{"formula": "amorphous HfO2 surface with an OH density of 6.7 nm⁻²", "case": "reaction O-H* + InCp → O-In* + CpH (InCp = (cyclopentadienyl)indium), in-plane cell area 1.19 nm², pressure of the gas 10 Pa", "xc": "transition-state theory on rev-vdW-DF2//r²SCAN+rVV10", "remark": "this method missed its lab check on sticking probabilities; one patch of a glass that a learned potential made", "Arrhenius activation energy of the reaction from the adsorbed state (250 °C) [eV]": 0.57, "log10 of the rate constant of the reaction from the adsorbed state in s⁻¹ (250 °C)": 6.4, "log10 of the reverse rate constant in s⁻¹ (250 °C)": 8.3, "log10 of the reaction probability per collision (250 °C)": -3.7}